Simulation summary

| compound | symmetry | system | theory | remark | net spin magnetization integrated over the cell [μ_B] | largest on-site spin moment [μ_B] |
|---|---|---|---|---|---|---|
| orthorhombic copper metasilicate | Pmma, #51 | As-for-Cu substitution (As_Cu), 1/6 substitution | r²SCAN+D3(BJ) | not the ground state | 4 | 0.695 |
| tetragonal zirconium dioxide | P4₂/nmc, #137 | Ag-for-Zr substitution (Ag_Zr), 6.25% Ag-doped | SCAN+rVV10 | - | 1 | 0.312 |
| monoclinic Ti₄CrCN₄ | C2/m, #12 | neutral Ti vacancy (V_Ti) (next to 1 C and 5 N), 30-atom simulation cell | HSEsol | not the ground state | 6.58 | 2.476 |
| cubic Mn₂CoAl | F-43m, #216 | Mg-for-Mn substitution (Mg_Mn) (next to 4 Co and 4 Mn), 1/16 substitution | r²SCAN+rVV10 | doubtful: the run may have ended in a false, metastable or unconverged electronic or spin state | 59 | 3.612 |